Simulation summary

Formula & Symmetry & Functional & Near-Fermi-level density of states (DOS, window half-width ≈ 0.2 eV) [states/eV per atom] \\
\hline
CN2Ta2V & No. 156 & SCAN & 0.460 \\